formula	space group	case	theory	remark	result
wurtzite AlN	P63mc	Zr on Al's site next to interstitial N, charge +1, spin 1/2, about C1 symmetry, nucleus: N with 1 N at 1.34 Å, 2 Al at 1.87 to 1.91 Å and 1 Zr at 2.16 Å, part of the defect, 1.34 Å from the atom with the most spin	PBEsol on HSE06 geometries	-	isotropic ¹⁴N hyperfine coupling a 3.19 MHz; axial ¹⁴N hyperfine coupling b (A∥ = a + 2b) 14.5 MHz; net spin on the atom (in its Voronoi cell) 0.255 electrons
dissociation of adsorbed CH3CH(CH3)OH into adsorbed CH3C(CH3)OH and H on CO-precovered Mo(110) (10.7 CO per nm²)	-	1.12 nm² cell	optB88-vdW//rev-vdW-DF2	the same calculation in rev-vdW-DF2 missed its lab check on clean surfaces' barriers; the barrier may be too high, as the path starts above the reactants' lowest state; the layer rearranges into a higher form than its reference, and a lower one may exist; the barrier may be too low, as DFT didn't follow the whole path	activation barrier from the adsorbed reactant 1.58 eV; energy of the transition state relative to the gas-phase reactant 1.22 eV
hydroxylated rutile SnO2(110), with 4.7 terminal OH and 4.7 bridging OH per nm²	-	ordered monolayer of the aminosilane C16H37NSi (O-H* + R-SiMe2(NMe2) → O-SiMe2R* + HNMe2, R = dodecyl), 3.11 molecules per nm², 2 per cell	rev-vdW-DF2	not checked against measurements; sensitive to the slab's thickness	reaction energy per molecule (from the uncoated surface and the gas, negative if favourable) -1.10 eV; reaction energy per area (from the uncoated surface and the gas, negative if favourable) -3.4 eV/nm²
InGaZnO4 in the amorphous state	-	O atom (bonded to 1 In and 2 Zn; 3.78 Å from the defect) at an O vacancy holding one H (charge -1; as H on metal; the missing O was bonded to 2 Ga and 1 Zn; nearest metals Ga at 1.5 Å, Ga at 1.5 Å, Zn at 2.0 Å, Zn at 3.8 Å and In at 3.8 Å)	HSE06 on r²SCAN geometries	such values missed their lab check; a learned potential made the glass; metals trap two of the electrons, and in HSE06 such forms are almost never as stable as charge +1	quadrupole coupling C_Q of ¹⁷O 5.25 MHz
monoclinic ZrO2	P21/c	Rh on Zr's site, charge +1, spin 1, about C1 symmetry, nucleus: Zr with 7 O at 2.03 to 2.32 Å, 3.45 Å from the atom with the most spin	r²SCAN on HSE06 geometries	-	net spin on the atom (in its Voronoi cell) 0.001 electrons
Ge(100)(2×1) with two H atoms per dimer (one on each Ge)	-	etch step (*Ge)2(*GeH)Ge(OH) + H2O(g) → (*Ge)(*GeH)Ge(OH)2 + *GeH (H2O breaking the Ge-Ge back bond), 1.28 nm² cell	r²SCAN+rVV10	-	zero-point correction to the activation barrier (from the adsorbed state) -0.12 eV; zero-point correction to the transition-state energy (relative to the separated reactants) -0.05 eV; zero-point correction to the adsorption energy before reaction 0.07 eV; zero-point correction to the reaction energy (from the separated reactants to the product) 0.00 eV
beta-Si3N4	P63/m	interstitial Ag, charge 0, spin 1/2, about C3h symmetry, nucleus: Si with 4 N at 1.73 to 1.74 Å, 6.05 Å from the atom with the most spin, mean of 6 alike	DFT-HSE06	-	net spin on the atom (in its Voronoi cell) 0.001 electrons
B2H6 adsorbed on bare monoclinic HfO2(001)	-	coverage 0.95 per nm², intact	r²SCAN+rVV10	the surface is metastable, as it has a lower form; at best metastable, as a reacted form is lower in r2SCAN+rVV10; a bond of the surface opens	net Bader charge on the adsorbate 0.03 e; vacuum level shift on adsorption -0.37 eV
the aqueous cleavage of the In-N bond of In(OH)2(H2O)-NHIn(OH)2(H2O) (a cluster model of InN) by water	-	3 further explicit waters, in pure water, hydrolysis	LC-ωPBE-D3(BJ)/SMD//B3LYP-D4	this method missed its lab check; includes the metal's uptake of water; the metal may hold too few waters; forms with a further bridge, which can be much lower, were left out	Gibbs energy of the reactant complex relative to the separated reactants (25 °C) -26.6 kJ/mol; Gibbs energy of the transition state relative to the separated reactants (In-N breaks and H transfer, 25 °C) 30.4 kJ/mol; Gibbs energy of the product complex relative to the separated reactants (25 °C) -36.4 kJ/mol
Si(110) surface covered with adsorbed hydrogen	-	reaction H* + H* → H2(g) (recombinative desorption) at two top atoms that face each other across a trough (Si-H and Si-H), 1.25 nm² cell	r²SCAN+rVV10	-	zero-point correction to the activation barrier -0.10 eV; zero-point correction to the reaction energy (to the separated products) -0.16 eV
non-crystalline In–Ga–Zn oxide with [In]:[Ga]:[Zn] = 2:1:3	-	O atom (bonded to 2 In, 1 Ga and 2 Zn at 1.97 to 2.58 Å), defect-free, quenched sample 6	LAK on r²SCAN geometries	such values missed their lab check; a learned potential made the glass	quadrupole coupling C_Q of ¹⁷O 1.65 MHz
2H-MoS2	-	complex formed by S-site F and S-site C, 2H polytype, at the measured lattice, charge -1, Cs symmetry, local vibrational mode: the 3rd highest of 4	DFT-r2SCAN	-	share of the mode's kinetic energy (on the defect's C) 0.85; share of the mode's kinetic energy (on the defect's F) 0.04; share of the mode's kinetic energy (on a Mo 1.94 Å from the defect's C) 0.04; share of the mode's kinetic energy (on a Mo 1.99 Å from the defect's C, the higher in share of 2 such) 0.03; share of the mode's kinetic energy (on a Mo 1.99 Å from the defect's C, the lower in share of 2 such) 0.03; angle of the motion from the c axis (for the defect's C) 4 degrees
C	Fd-3m	Li on C's site, charge +1, spin 1, about C3v symmetry, nucleus: C with 4 C at 1.54 to 1.55 Å, 2.36 Å from the atom with the most spin, mean of 3 alike	r²SCAN on HSE06 geometries	may be spin-contaminated; in a test radical the isotropic part was over 25% off the all-electron value	isotropic ¹³C hyperfine coupling a 15.5 MHz; axial ¹³C hyperfine coupling b (A∥ = a + 2b) 2.93 MHz
three-step thermal Ni ALD on Ni(111) with Ni(iPr-dad)2 as the precursor, then CH3CH2I, then H2 as co-reactants	-	doses: 10 Pa for 2 s then 100 Pa for 10 s then 100 Pa for 10 s, with 5 s purges, iPr-dad: 1,4-diisopropyl-1,4-diazabutadiene	a mean-field microkinetic model on rev-vdW-DF2 (worse than guessing on published processes)	this model missed its lab check; the model has no sink for the precursor's carbon, so any that stays limits growth; the precursor may go on decomposing, so the real window may end far lower; the film may be impure	lowest temperature of the ALD window (scanned from 50 to 400 °C) 250 °C
non-crystalline In–Ga–Zn oxide with [In]:[Ga]:[Zn] = 4:1:1	-	In atom (bonded to 6 O; 3.80 Å from the defect) at an O vacancy holding one H (charge +1; as H on metal; the missing O was bonded to 2 In, 1 Ga and 1 Zn; nearest metals Ga at 1.6 Å, Zn at 2.1 Å, In at 2.4 Å, In at 2.5 Å and Ga at 3.2 Å)	DFT-r2SCAN	not checked against measurements; a learned potential made the glass; without the cell's charged background, about 0.2 eV higher per unit of positive charge; with the core hole its sign may differ	initial-state In 1s binding-energy shift (relative to its element's mean in the defect-free film) 0.38 eV; initial-state In 1s binding-energy shift (relative to the same atom without the defect) -0.13 eV
NiAl intermetallic	Pm-3m	random distribution of Mo on the Ni sublattice, 6.1 per 100 lattice sites, or 12% of the Ni sites	LDA on PBEsol geometries	-	density of states at the Fermi level 0.45 states/(eV atom)
reaction Co(acac)2* → Co(CH3C(O)CHC(CH2)O)(acac)* + H* on Co/Si-terminated CoSi(100) precovered with 5.1 CH3 per nm²	-	1.56 nm² cell, acac: acetylacetonate	rev-vdW-DF2	this method missed its lab check on clean surfaces' barriers	activation barrier from the adsorbed reactant 0.95 eV
the gas-phase ligand exchange Ru(C2H5)Cp(CO)2 + TiCl4 → RuCpCl(CO)2 + Ti(C2H5)Cl3	-	-	transition-state theory with Eckart tunneling on r²SCAN-D4//ωB97X-D3(BJ)	not checked against measurements	log10 of the rate constant in cm³ molecule⁻¹ s⁻¹ (100 °C, high-pressure limit) -35.4; log10 of the rate constant in cm³ molecule⁻¹ s⁻¹ (200 °C, high-pressure limit) -31.1; log10 of the rate constant in cm³ molecule⁻¹ s⁻¹ (300 °C, high-pressure limit) -28.3; log10 of the rate constant in cm³ molecule⁻¹ s⁻¹ (400 °C, high-pressure limit) -26.4
InP (indium phosphide)	F-43m	P primary knock-on atom (PKA), bonded to 4 In, 144-atom cell at 0 K, kicked about 3° off [100], 52° from pointing at a bonded neighbour, on a line that passes 1.9 Å from the In atom 4.5 Å ahead, one trajectory after a recoil of 10.9 eV	HSE06 on r²SCAN geometries	not checked against measurements	potential energy over the perfect crystal's (at the trajectory's highest frame) 9.28 eV
hydroxyl-terminated hexagonal La2O3(0001) with a surface OH density of 10.0 nm⁻²	-	band of the bend of OH bonded to two La (mixed with the bend of OH bonded to three La; one mode per cell) at the reacting site after the step O-H* + MoO2Cl2 → O-MoO2Cl* + HCl, 1.2 nm² cell	r²SCAN+rVV10	one of several forms of this termination; the product may have lower forms; less sure, as it couples to atoms that were held	share of the named motion in the band 58 %
non-crystalline In–Ga–Zn oxide with [In]:[Ga]:[Zn] = 2:3:1	-	O atom (neighbours Ga at 2.02 Å (which has 5 O), In at 2.11 Å (4 O), In at 2.14 Å (5 O); 2.54 Å from the defect) at an O vacancy (charge 0; the missing O was bonded to 2 In and 2 Ga; nearest metals Ga at 1.6 Å, In at 2.0 Å, In at 2.2 Å, Ga at 2.2 Å and Zn at 3.5 Å)	HSE06 on r²SCAN geometries	such values missed their lab check; a learned potential made the glass	quadrupole coupling C_Q of ¹⁷O 5.39 MHz; field-gradient asymmetry η 0.39
bare r-TiO2(110) (rutile phase)	-	surface O atom (bonded to 3 Ti, and to Ti of the adsorbate; 1.2 Å below the adsorbate-free surface's top heavy atom) beside the adsorbed product of the step TiCl4 → TiCl3* + Cl*, coverage 0.87 per nm²	r²SCAN+rVV10	the product may have lower forms	shortest bond length O-Ti 1.97 Å; longest bond length O-Ti 2.17 Å; bond length O-Ti (to the adsorbate) 2.24 Å
bond-breaking step RhF6* → RhF5* + F* on zinc-precovered rhodium (111), 15.9 Zn nm⁻²	-	1.01 nm² cell	optB88-vdW//rev-vdW-DF2	the same calculation in rev-vdW-DF2 missed its lab check on clean surfaces' barriers; it may split as it lands; further bonds break past the saddle	activation barrier from the adsorbed reactant 0.23 eV
all-amorphous Al2O3-on-InGaZnO4 stack	-	In atom (bonded to 5 O at 2.08 to 2.44 Å; 2.4 Å from the defect's centre; 6.0 Å into the amorphous InGaZnO4 from the other interface) at an O vacancy with added F (charge +1; 6.0 Å into the amorphous InGaZnO4 from the interface) in a stack	r²SCAN ΔSCF on HSE06 geometries	atoms' shifts narrowly missed their lab check; one small model of the interface; includes a wider rearrangement of the stack	core-level In 3d binding-energy shift (relative to the same atom without the defect) 0.31 eV